Computed values

1. orthorhombic tin vanadium oxide (SnVO$_4$) (Cmmm): Boltzmann equation in the hybrid HSE06 relative coherence contribution to the lattice thermal conductivity at 300 K (BTE, HSE06) 2.33 %, average phonon linewidth as a percentage of frequency at 300 K from a BTE calculation at the HSE06 level 2.05 %